Calculated properties

Q: What does DFT-r2SCAN give for cubic Zn4B6O12Se (space group I-43m, no. 217)?
A: The field gradient Vzz (Se) is 0.00 ×10²¹ V/m².

Task: estimate the DFT-r2SCAN result for VNiB3 (space group Cmcm).
Answer: field gradient Vzz (V) 1.77 ×10²¹ V/m², field gradient's asymmetry (V) 0.08, quadrupole coupling size (V) 2.22 MHz, highest NQR line (V) 0.475 MHz, field gradient Vzz (Ni) 3.74 ×10²¹ V/m² and field gradient's asymmetry (Ni) 0.69

Task: estimate the r²SCAN+rVV10 result for hexagonal francium magnesium bromide FrMgBr3 (space group P63/mmc, no. 194).
Answer: field gradient Vzz (Fr) 7.70 ×10²¹ V/m², field gradient's asymmetry (Fr) 0.00, field gradient Vzz (Mg) -0.16 ×10²¹ V/m², field gradient's asymmetry (Mg) 0.00, quadrupole coupling size (Mg) 0.770 MHz and highest NQR line (Mg) 0.231 MHz

Q: What does DFT-r2SCAN give for monoclinic GeP4 (space group P21/c, no. 14)?
A: The field gradient Vzz (Ge) is 5.38 ×10²¹ V/m², the field gradient's asymmetry (Ge) is 0.55, the quadrupole coupling size (Ge) is 25.5 MHz and the highest NQR line (Ge) is 4.14 MHz.

Q: What does DFT-r2SCAN give for trigonal AgV2AsO8 (space group P-3m1, no. 164)?
A: The field gradient Vzz (Ag) is -6.70 ×10²¹ V/m², the field gradient's asymmetry (Ag) is 0.00, the field gradient Vzz (V) is -2.92 ×10²¹ V/m², the field gradient's asymmetry (V) is 0.00, the quadrupole coupling size (V) is 3.68 MHz and the highest NQR line (V) is 0.788 MHz.

Task: estimate the DFT-r2SCAN result for tetragonal Rh-Ga-Al compound RhGa4Al (space group I4/mcm, no. 140).
Answer: field gradient Vzz (Ga) -4.13 ×10²¹ V/m², field gradient's asymmetry (Ga) 0.91, quadrupole coupling size (Ga) 17.1 MHz, highest NQR line (Ga) 9.66 MHz, field gradient Vzz (Al) -5.04 ×10²¹ V/m² and field gradient's asymmetry (Al) 0.00

Q: What does r²SCAN+U give for MgMnP2O7 (space group C2)?
A: The field gradient Vzz (Mg) is 0.89 ×10²¹ V/m², the field gradient's asymmetry (Mg) is 0.00, the quadrupole coupling size (Mg) is 4.28 MHz, the highest NQR line (Mg) is 1.28 MHz, the field gradient Vzz (Mn) is 7.17 ×10²¹ V/m² and the field gradient's asymmetry (Mn) is 0.19.

Task: estimate the DFT-r2SCAN result for trigonal barium palladium uranium oxide BaPdUO6 (space group P-31c, no. 163).
Answer: field gradient Vzz (O) 11.3 ×10²¹ V/m², field gradient's asymmetry (O) 0.22, quadrupole coupling size (O) 6.98 MHz and highest NQR line (O) 2.07 MHz

Task: estimate the r²SCAN+rVV10 result for triclinic C9H13CuIN9S3 (space group P-1, no. 2).
Answer: field gradient Vzz (Cu) 7.21 ×10²¹ V/m², field gradient's asymmetry (Cu) 0.12, quadrupole coupling size (Cu) 38.3 MHz, highest NQR line (Cu) 19.2 MHz, field gradient Vzz (I) 13.1 ×10²¹ V/m² and field gradient's asymmetry (I) 0.58

Task: estimate the DFT-r2SCAN result for rhombohedral cesium lanthanum yttrium oxide Cs4La3YO8 (space group R-3m, no. 166).
Answer: field gradient Vzz (La) 22.5 ×10²¹ V/m², field gradient's asymmetry (La) 0.19, quadrupole coupling size (La) 112 MHz, highest NQR line (La) 23.9 MHz, field gradient Vzz (Y) 8.19 ×10²¹ V/m² and field gradient's asymmetry (Y) 0.00

Q: What does r²SCAN+rVV10 give for monoclinic C12H6N2O2S2 (space group P21/c, no. 14)?
A: The field gradient Vzz (O) is -13.3 ×10²¹ V/m², the field gradient's asymmetry (O) is 0.39, the quadrupole coupling size (O) is 8.23 MHz, the highest NQR line (O) is 2.40 MHz, the field gradient Vzz (N) is -6.87 ×10²¹ V/m² and the field gradient's asymmetry (N) is 0.38.

Task: estimate the DFT-r2SCAN result for Mo4SnGeC2 (space group P-6m2).
Answer: field gradient Vzz (Sn) -27.3 ×10²¹ V/m², field gradient's asymmetry (Sn) 0.00, field gradient Vzz (Ge) -13.2 ×10²¹ V/m², field gradient's asymmetry (Ge) 0.00, quadrupole coupling size (Ge) 62.6 MHz and highest NQR line (Ge) 10.4 MHz